Ca3SbTe [Cmce, No. 64]
functional: r2SCAN+rVV10
NN Ca–Te separation: 3.06 Å
NN Ca–Sb separation: 3.18 Å

Ba4(CN2)N2 [Pnma, No. 62]
functional: r2SCAN
NN C–N separation: 1.23 Å
NN Ba–N separation: 2.56 Å

Na2AgAs [Cmcm, No. 63]
functional: r2SCAN
NN Ag–As separation: 2.54 Å
NN Na–As separation: 3.03 Å

Zr2Zn2Ga [Cmmm, No. 65]
functional: r2SCAN
first-neighbor distance r(Zn–Zn): 2.48 Å
NN Zn–Ga separation: 2.63 Å
NN Zr–Zn separation: 2.86 Å

Sc2Co2Zn [C2/c, No. 15]
functional: r2SCAN
first-neighbor distance r(Co–Co): 2.21 Å
NN Co–Zn separation: 2.47 Å
NN Sc–Co separation: 2.65 Å

CoFe2Br8 [C2/m, No. 12]
functional: r2SCAN+U+rVV10
NN Fe–Br separation: 2.29 Å
NN Co–Br separation: 2.59 Å

Na4Au2SbP [Amm2]
functional: r2SCAN
NN Au–P separation: 2.39 Å
NN Au–Sb separation: 2.69 Å
NN Na–P separation: 3.03 Å
NN Na–Sb separation: 3.07 Å

PdPt4Zn5 [P4/mmm, No. 123]
functional: r2SCAN
NN Pd–Zn separation: 2.64 Å
NN Pt–Zn separation: 2.65 Å

C9H6Br2Cl2N4O2 [P-1, No. 2]
functional: r2SCAN+rVV10
NN C–Br separation: 1.84 Å

Hf6BP2 [P-62m]
functional: r2SCAN
NN Hf–B separation: 2.47 Å
NN Hf–P separation: 2.73 Å

Sillén-type BaBiO2Br
functional: r2SCAN
NN Bi–O separation: 2.20 Å
NN Ba–O separation: 2.66 Å
NN Ba–Br separation: 3.42 Å

Ta2V2Mo3 [C2/m, No. 12]
functional: r2SCAN
NN V–Mo separation: 2.67 Å
NN Ta–Mo separation: 2.71 Å

NiP2TeO8 [P21/m, No. 11]
functional: r2SCAN+U
NN P–O separation: 1.49 Å
NN Te–O separation: 1.90 Å
NN Ni–O separation: 1.93 Å

PbBi6O4(PO4)4 [P-1, No. 2]
functional: r2SCAN
NN P–O separation: 1.54 Å
NN Bi–O separation: 2.12 Å
NN Pb–O separation: 2.56 Å

Nb2VRh5 [Pbam]
functional: r2SCAN
NN V–Rh separation: 2.63 Å
NN Nb–Rh separation: 2.70 Å

SrPr2Al2O7 [I4/mmm]
functional: r2SCAN
NN Al–O separation: 1.85 Å
NN Pr–O separation: 2.42 Å
NN Sr–O separation: 2.64 Å

Ca3Ni2Sn3 [Cmcm, No. 63]
functional: r2SCAN
NN Ni–Sn separation: 2.56 Å
NN Ca–Sn separation: 3.14 Å
NN Ca–Ni separation: 3.18 Å

Ca3Ni2Ga9 [Immm, No. 71]
functional: r2SCAN
NN Ni–Ga separation: 2.48 Å
first-neighbor distance r(Ga–Ga): 2.55 Å
NN Ca–Ni separation: 3.06 Å
NN Ca–Ga separation: 3.07 Å

AgZr2Se4 [Fd-3m]
functional: r2SCAN+rVV10
NN Ag–Se separation: 2.56 Å
NN Zr–Se separation: 2.71 Å

Cs5Pt2At [I4/mcm, No. 140]
functional: r2SCAN
NN Cs–Pt separation: 3.32 Å
NN Cs–At separation: 4.13 Å

Ba2Mg12Ga7 [P-3, No. 147]
functional: r2SCAN
NN Mg–Ga separation: 2.79 Å
NN Ba–Ga separation: 3.52 Å

AuSn [Pnma]
functional: r2SCAN
NN Au–Sn separation: 2.82 Å

Sn4SbAsTe2 [P2/m, No. 10]
functional: r2SCAN+rVV10
NN Sn–As separation: 2.92 Å
NN Sn–Sb separation: 3.00 Å
NN Sn–Te separation: 3.10 Å

La2Zn3Ge [Fmmm]
functional: r2SCAN
first-neighbor distance r(Zn–Zn): 2.54 Å
NN Zn–Ge separation: 2.57 Å
NN La–Zn separation: 3.24 Å
NN La–Ge separation: 3.27 Å